First-principles data

bare Ru(0001), band of the rock of CH2 bonded to C and two Ru (the 3rd highest in wavenumber of 3 such; one mode per cell) at the reacting site after the step Et* → CH2=CH2* + H* (earlier: Et is adsorbed alone), 1.0 nm² cell
functional: r2SCAN+rVV10
remark: the product may have lower forms
contribution of the assigned motion to the band: 77 %